Simulation summary

Zn₃MgS₂Te₂ in Pm, neutral vacant zinc site (site 2 of 3), 32-atom cell by r²SCAN -> theoretical largest gap near EF 1.663 eV, theoretical highest occupied to lowest unoccupied eigenvalue gap 0.000 eV
RhIrW, (010)-oriented slab, about 9 Å thick (on the ordered crystal's own axes) by GGA-PBEsol -> workfunction 5.22 eV